optB88-vdW predicts that a neutral W-on-Se antisite (WSe) (site 2 of 3) in NbWSSe3 (space group P3m1) (calculated in a cell of 24 atoms) has a density of states within about 0.4 eV of the Fermi energy of 0.556 states/eV per atom. DFT (PBE) predicts that a 2D sheet of SnSe2 has an electron affinity of 5.3 eV.